DFT results

AgGaNb2S5 (space group C2)
functional: r2SCAN+rVV10
density: 4.67 g/cm³
energy above competing phases: 105 meV/atom
cohesive energy: 4.83 eV/atom

Ga3S7 (space group Cc)
functional: r2SCAN+rVV10
density: 3.08 g/cm³
energy above competing phases: 22 meV/atom
cohesive energy: 3.65 eV/atom

Ga2RuO6 (space group P42/mnm)
functional: r2SCAN+rVV10
density: 6.14 g/cm³
cohesive energy: 4.87 eV/atom
states at Fermi level: 0.235 per eV per atom

InGe (space group P2_1/m)
functional: DFT-r2SCAN
density: 6.17 g/cm³
states at Fermi level: 0.24 per eV per atom

Ti4Mo2Mn7 (space group R-3m), nonmagnetic calculation
functional: DFT-r2SCAN
density: 7.53 g/cm³
cohesive energy: 4.04 eV/atom
states at Fermi level: 1.197 per eV per atom

Fe2Al5Ge3 (space group R-3m)
functional: DFT-r2SCAN
density: 4.53 g/cm³
energy above competing phases: 144 meV/atom
cohesive energy: 3.91 eV/atom
states at Fermi level: 0.27 per eV per atom

CuMg2NiO4 (space group I4/mcm)
functional: r2SCAN+U
density: 5.25 g/cm³

Cu(OH)Br (space group P-1)
functional: r2SCAN+rVV10
density: 4.67 g/cm³
energy above competing phases: 25 meV/atom
cohesive energy: 3.44 eV/atom

Fr8Te3 (space group Pm-3m)
functional: r2SCAN+rVV10
density: 4.81 g/cm³
energy above competing phases: 49 meV/atom

SrAl3B (space group P4mm)
functional: DFT-r2SCAN
density: 3.05 g/cm³
energy above competing phases: 23 meV/atom
cohesive energy: 4.06 eV/atom
states at Fermi level: 0.22 per eV per atom

WB6 (space group Pmmm)
functional: DFT-r2SCAN
density: 7.29 g/cm³
energy above competing phases: 274 meV/atom
cohesive energy: 6.35 eV/atom
states at Fermi level: 0.11 per eV per atom

LaVP2 (space group Pcca)
functional: r2SCAN+rVV10
density: 5.10 g/cm³
energy above competing phases: 83 meV/atom
cohesive energy: 5.36 eV/atom
states at Fermi level: 0.25 per eV per atom

ZnBeTe2 (space group P-4m2)
functional: r2SCAN+rVV10
density: 5.43 g/cm³
energy above competing phases: 20 meV/atom
cohesive energy: 3.12 eV/atom

TiV2Se3 (space group P63/mmc)
functional: r2SCAN+rVV10
density: 5.82 g/cm³
energy above competing phases: 37 meV/atom
cohesive energy: 4.93 eV/atom

TiO2(CO2) (space group R-3m)
functional: r2SCAN+rVV10
density: 2.58 g/cm³
energy above competing phases: 177 meV/atom
cohesive energy: 6.21 eV/atom

CrRuTe3 (space group Pm)
functional: r2SCAN+rVV10
density: 7.61 g/cm³
energy above competing phases: 84 meV/atom
cohesive energy: 3.93 eV/atom
states at Fermi level: 0.25 per eV per atom

In3SbS4 (space group Pnma)
functional: DFT-r2SCAN
density: 4.92 g/cm³
energy above competing phases: 26 meV/atom
cohesive energy: 3.34 eV/atom

Cr2(OH)3Cl3 (space group Cm)
functional: r2SCAN+U
density: 2.79 g/cm³
energy above competing phases: 31 meV/atom

Cs2AuBi (space group P2_1/m)
functional: DFT-r2SCAN
density: 6.09 g/cm³
energy above competing phases: 19 meV/atom
cohesive energy: 2.29 eV/atom

CsClO4 (space group Pnma)
functional: DFT-r2SCAN
density: 3.32 g/cm³
energy above competing phases: 16 meV/atom
cohesive energy: 2.98 eV/atom
expt.: density 3.317 g/cm³ (277 K)

Cr6Co3NiSi2C2 (space group R-3m)
functional: DFT-r2SCAN
density: 7.05 g/cm³
energy above competing phases: 15 meV/atom
cohesive energy: 4.78 eV/atom
states at Fermi level: 0.31 per eV per atom

HgWI6 (space group P-1)
functional: r2SCAN+rVV10
density: 5.81 g/cm³
energy above competing phases: 44 meV/atom
cohesive energy: 2.40 eV/atom

Co7Ge (space group Im-3m)
functional: DFT-r2SCAN
density: 8.92 g/cm³
cohesive energy: 4.63 eV/atom
states at Fermi level: 0.776 per eV per atom

Cs2RbFe2GaO6 (space group P21)
functional: DFT-r2SCAN
density: 4.88 g/cm³
energy above competing phases: 14 meV/atom
cohesive energy: 4.46 eV/atom